Within DD-RSH-CAM, Y on Sb's site in stibnite Sb2S3 in Pnma (on the 4c site with 5 S neighbours at a mean 2.70 Å) is found to have a distance from the Y atom to its nearest neighbour, S (charge +2) of 2.69 Å, a displacement of the Y atom from the lattice site (charge +2) of 0.89 Å, a distance from the Y atom to its nearest neighbour, S (charge 0) of 2.74 Å, a displacement of the Y atom from the lattice site (charge 0) of 0.45 Å, a distance from the Y atom to its nearest neighbour, S (charge -2) of 2.75 Å and a displacement of the Y atom from the lattice site (charge -2) of 0.43 Å. Ge-site Y (YGe) in ordered GeSe₀.₇₅S₀.₂₅ in P-1, triclinic (ordered alloy, 2i site coordinated by 1 S and 2 Se, mean distance 2.53 Å) was studied in HSE06, where its distance from the Y atom to its nearest neighbour, S (charge +1) equals 2.74 Å and its displacement of the Y atom from the lattice site (charge +1) equals 0.46 Å.